Calculated properties

* silicon, complex formed by the N interstitial and substitutional C, charge 0, spin 1/2, about C1 symmetry, nucleus: Si with 1 N at 1.73 Å, 1 C at 1.91 Å and 1 Si at 2.37 Å, with the most spin: HSE06 (remark: the isotropic part lacks core polarization) weakest principal silicon-29 hyperfine coupling -194 MHz, middle principal silicon-29 HFC value by magnitude -195 MHz, largest-magnitude principal value of the ²⁹Si hyperfine tensor -340 MHz